Simulation summary

r2SCAN run on Y8SiSe3S4 (R-3m) finished: ΔHf = -2.04 eV/atom
r²SCAN+rVV10 run on Bi4In2LaBa2 (No. 12) finished: ΔHf = -0.81 eV/atom
r2SCAN run on Al3Rh4Ni (No. 123) finished: ΔHf = -0.89 eV/atom
r²SCAN+rVV10 run on Bi4ScPaCa2 (No. 10) finished: ΔHf = -0.80 eV/atom
r2SCAN run on ZnAu3Ca3 (No. 12) finished: ΔHf = -0.75 eV/atom
r2SCAN run on Y4Co3Ga16 (P4/mmm) finished: ΔHf = -0.51 eV/atom
r²SCAN+rVV10 run on AlLiRb2Sb2 (No. 72) finished: ΔHf = -0.65 eV/atom
r2SCAN run on Al2Co3Ti (No. 65) finished: ΔHf = -0.54 eV/atom
r2SCAN run on cubic Laves phase Rh2Ho finished: ΔHf = -0.82 eV/atom
r2SCAN run on Zn8Au3Pd (No. 1) finished: ΔHf = -0.18 eV/atom
r2SCAN run on Sn2AuCuSc2 (No. 6) finished: ΔHf = -0.72 eV/atom
r²SCAN+U run on Fe10OF19 (P1) finished: ΔHf = -2.48 eV/atom
r2SCAN run on Rh3BaSi2 (No. 191) finished: ΔHf = -0.86 eV/atom
r2SCAN run on ErPdSb (F-43m) finished: ΔHf = -1.25 eV/atom
r2SCAN run on AlGaSrBa (No. 38) finished: ΔHf = -0.33 eV/atom
r2SCAN run on In4PtPdSr2 (No. 38) finished: ΔHf = -0.75 eV/atom